Simulation summary

According to HSE06@PBE, ordered Cd₀.₅Zn₀.₅Te (P-4m2, #115) (uniaxially strained by +0.8% along [001]) has a calculated band gap of 1.4 eV.

According to DFT-LDA, AsBrCd₂ (R3m, #160) has a calculated band gap of 0.0 eV.

According to WC+SOC, AuCl₂Li (P3m1, #156) has a calculated band gap of 0.9 eV.

According to GFN1-xTB (tight binding), ordered Ge₀.₁₂₅Si₀.₈₇₅ (Cmm2, #35) (at a pressure of 1.5 GPa) (remark: doubtful: the gap is so narrow that the bands may be crossed or inverted) has a calculated band gap of 0.1 eV.

According to LDA+U, zincochromite (Cr₂O₄Zn) ((001) in-plane biaxial strain of -1.2%) (remark: not the ground state) has a calculated band gap of 2.5 eV.

According to HSE06@PBE, a sheet of GeP (+2.4% equibiaxial in-plane strain) has a calculated band gap of 2.2 eV.

At the HSE06@PBE level, AlAs₃Ga₂ (P3m1, #156) (constrained to the Ga₂AlP₃ lattice) shows a calculated band gap of 1.8 eV.

According to DFT (PBE), BaO₆SrTiZr (Pmmm, #47) (at a pressure of 2 GPa) has a calculated band gap of 2.3 eV.